DFT results

O vacancy with added F near the interface of monoclinic HfO2(001) on amorphous SiO2, 0.6 Å into the amorphous SiO2 from interface 1
functional: r2SCAN
remark: one site in one model; includes a wider rearrangement of the stack; its depth differs with its charge; not checked against measurements
binding energy (positive if bound) relative to interstitial F 4.7 Å into the amorphous SiO2 (Fermi level at the CBM of monoclinic HfO2): 0.67 eV